Q: What does r2SCAN give for Ti2Mn (space group I4/mmm)?
A: The average interband ε₂ between 800 and 2500 nm is 26.

Q: What does r2SCAN give for VCrMn2Se6 (space group R3)?
A: The heat of formation is -0.82 eV per atom.

Task: estimate the r2SCAN result for BiNbHf2 (space group P4/mmm).
Answer: average Bader volume per Hf atom 18.0 Å3, average Bader volume per Nb atom 21.6 Å3 and average Bader volume per Bi atom 28.3 Å3

Q: What does r2SCAN give for Sc6PdS4 (space group Cmcm)?
A: The calculated energy gap is 0.00 eV.